Calculated properties

Sc3Ga2N5 [Immm], (010) surface, 6.7 Å film | DFT (PBEsol) | specific surface energy 1.10 J/m2